Computed values

When one impact of a neutral 5 eV Cl atom on Cl-passivated 2×1 Si(100) surface with each dimer atom capped by a single Cl (normal incidence, b = 1.91 Å and 0.14 Å to Si atoms at 1.2 Å and 2.5 Å below the top respectively, Ts = 0 K, taken at maximum projectile force) is calculated with r2SCAN+rVV10 on r2SCAN geometries (remark: not checked against measurements; one trajectory, not a mean), the potential energy (relative to the slab at rest and the projectile far away) is 2.16 eV.

When one impact of a neutral 50 eV Ar atom on rearranged form of amorphous Si3N4 with NH2 and NH (incident at 75° from the normal, on a line that passes 0.93 Å from H 0.8 Å below the top and 1.55 Å from N 1.4 Å below the top, slab at 0 K, at the moment of the greatest force on the projectile) is calculated with DFT-r2SCAN (remark: not checked against measurements; one trajectory, not a mean; a learned potential made the glass), the potential energy (relative to the slab at rest and the projectile far away) is 5.48 eV.